DFT results

crystal	space group	method	remark	E_form [eV per atom]
ZnTiTeO6	P312, no. 149	RPA@r2SCAN	-	-1.91
Sc4C2SbP	P-6m2, no. 187	LDA	-	-0.89
ZnIn2SiO6	R-3, no. 148	LAK	doubtful: it includes the strain energy of another functional's geometry	-2.09
La2AlGaO6	R-3	r2SCAN	-	-3.29
Li2InYSe4	P2/m, no. 10	PET-MAD-S 1.6 (machine-learned potential)	-	-1.47
MnAu5	Cmmm, no. 65	LDA	doubtful: it includes the strain energy of another functional's geometry	0.09
HfCu3S4	P-43m, no. 215	PBEsol	-	-0.61
TiMn7Ge4	C2/m	PBEsol	-	-0.16
Na2Pt3Se4	Fmmm, no. 69	r2SCAN	-	-0.62
ScGe2SbSeS4	Cm, no. 8	r2SCAN+rVV10	-	-0.78
MgZn2Te3	Cmc21, no. 36	HSE06	-	-0.75
Pb3HgSnS5	R3m, no. 160	PET-OMat-S (machine-learned potential)	-	-0.40
Ni2ZrGe2	I4/mmm, no. 139	AM05	-	-0.64
Ga2AlP2Sb	I-4m2, no. 119	PBEsol	-	-0.31
Sn3Ge2Si	P3m1, no. 156	OFR2	doubtful: it includes the strain energy of another functional's geometry	0.07
NaAuC2	P4/mmm, no. 123	PET-MAD-S 1.6 (machine-learned potential)	-	0.15